Simulation summary

According to r²SCAN, AlGa₄NP₄ [Cm, #8] has a volume of 18.2 Å³/atom.
According to WC, Cu₉Al₂In [Immm, #71] has a calculated band gap of 0.00 eV.
According to r²SCAN, TaPd2Cu [P4/mmm] has a density of states within about 0.2 eV of the Fermi level of 0.545 states/eV per atom and a mean Fermi velocity of 4.844 10⁵ m/s.
According to mBEEF, ScTi2NbC4 [Imma] has a density of states within about 0.4 eV of the Fermi level of 0.157 states/eV per atom.
According to r²SCAN, RbKScSbTe₄ [P2/m, #10] has a bulk modulus of 31 GPa.
According to r²SCAN, C substituting for B in Mg2Ir5B2Ge [P4/mbm] (1 in 8) has a substitution energy of 2.67 eV.
At the PET-OMat-S (machine-learned potential) level, an Al substitutional on Si in Fe₅Si [P3̄m1, #164] (1 in 6) shows a substitution energy of 0.43 eV.
According to HSE, a (100)-oriented surface of SrLaGe₄ [I4̄m2, #119] (4.5 Å film) has a calculated band gap of 0.00 eV.
At the GGA-PBEsol level, a Lu substitutional on Sn in Ti₂Sn [P6₃/mmc, #194] (1 in 12) shows a density of states within about 0.4 eV of the Fermi level of 0.983 states/eV per atom.
At the PET-OMat-S (machine-learned potential) level, ScIn₃GaN₅ [R3m, #160] (remark: without LO-TO splitting) shows a top optical phonon of 637 cm-1.
According to optPBE-vdW, a (100)-oriented surface of CaBe2Ge2-type TbIr₂Si₂ (6.1 Å film) has a net moment of 1.15 μB/atom.
According to r2SCAN+SOC, a (100)-oriented surface of BeTl₂SiTe₄ [I4̄2m, #121] (12.5 Å film) (remark: doubtful: it includes the strain energy of another functional's geometry) has a surface energy of 0.18 J/m2.